| Compound | System | Method | Remark | E_onset (O K-edge, σ = 0.25 Mb) [eV] | Normalized first moment of the O K-edge XAS spectrum over 528–548 eV [eV] | 1st peak energy in O K-XANES (of 4 peaks) [eV] | Position of the 2nd of 4 oxygen K-edge absorption peaks [eV] | Energy position of peak 3 of 4 in the O K-edge absorption spectrum [eV] | Energy position of peak 4 of 4 in the O K-edge X-ray absorption near-edge structure [eV] |
|---|---|---|---|---|---|---|---|---|---|
| melt-quenched amorphous InGaZnO₄ (quench rate 270 K/ps) | O atom (neighbours Zn at 1.91 Å (which has 4 O), Zn at 1.92 Å (5 O), In at 2.03 Å (5 O)), non-defective cell, melt-quench realization 3, spectrum broadened by 1 eV, photon energies calibrated using the experimental ZnO peak | LAK with a full core hole on r²SCAN geometries | such values missed their lab check; a learned potential made the glass | 531.21 | 538.48 | 533.9 | 537.0 | 539.6 | 543.2 |